First-principles data

Experiment gives BeTe (F-43m) a cohesive energy of 661 kJ/mol (heats of formation). When BeTe [F-43m, #216] is calculated with diffusion Monte Carlo on cohesion (with LDA's fixed nodes), the cohesive energy by diffusion Monte Carlo is 3.40 eV per atom.